Calculated properties

TaMo5Pt2 in P-4m2, No. 115
functional: HSE
remark: doubtful: it includes the strain energy of another functional's geometry
formation energy: -0.17 eV per atom

Ti4O2PSe in P-6m2, No. 187
functional: TPSS
remark: doubtful: it includes the strain energy of another functional's geometry
formation energy: -1.73 eV per atom

SrAg3Ga in I4mm
functional: r²SCAN+SOC
formation energy: -0.23 eV per atom

NbRuZn in P6_3/mmc, No. 194
functional: HSE
formation energy: 0.14 eV per atom